First-principles data

Crystal & Symmetry & Case & Functional & Remark & Result \\
\hline
GaSiCN & P3m1 & on the lattice of AlSiCN & HSE06 & - & calculated band gap 4.37 eV \\
La3Te2S & P-3m1 & at 4 GPa & PBEsol & - & density of states within about 0.2 eV of the Fermi level 0.631 states/eV per atom; Drude plasma energy (in the basal plane) 3.893 eV; resistivity times mean free path, ρλ (mean over directions) 16.63 10⁻¹⁶ Ω m²; resistivity times mean free path, ρλ (in the basal plane) 17.59 10⁻¹⁶ Ω m²; resistivity times mean free path, ρλ (along c) 14.98 10⁻¹⁶ Ω m² \\
Zn$_{4}$SnSb & P4/mmm & - & revTPSS & - & formation energy 0.18 eV/atom \\
LiLaAg$_{2}$ & R$\bar{3}$m & - & r2SCAN & - & volume 23.3 Å³/atom \\
HfVInC & P$\bar{3}$m1 & - & r²SCAN+D3(BJ) & - & density of states within about 0.2 eV of the Fermi level 0.532 states/eV per atom \\
TiPt$_{2}$S$_{2}$Se$_{4}$ & P3m1 & (0001) in-plane biaxial strain of -0.5% & GFN1-xTB (tight binding) & doubtful: it relaxed to a cell whose proportions differ from the given one's by over 8% & volume 17.8 Å³/atom \\
ordered Si$_{0.5}$Ge$_{0.3}$Sn$_{0.2}$ & R3m & - & rVV10 & - & volume 24.9 Å³/atom \\
ordered Zr$_{0.5}$Ti$_{1.5}$FeAl$_{3}$ & R3m & - & PET-OMat-S (machine-learned potential) & - & transverse speed of sound in a polycrystal 4.038 km/s; elastic Debye temperature 534.6 K \\
Sn$_{2}$PtS$_{6}$ & P$\bar{3}$m1 & - & rev-vdW-DF2 & - & calculated smallest direct gap 1.340 eV \\
RbIF & I4/mmm & using the CsIF cell parameters & HSE06 & - & mean distance to the nearest neighbour 2.704 Å; mean distance from the Rb site to its 5 nearest neighbours 3.079 Å \\
CaSnSe$_{2}$ & P4/mmm & - & PBEsol & - & lowest optical phonon at the zone centre (negative if imaginary) 52.87 cm⁻¹ \\
YScHf$_{2}$Ag$_{2}$ & P$\bar{1}$ & - & r²SCAN+SOC & doubtful: it includes the strain energy of another functional's geometry & formation energy -0.12 eV/atom \\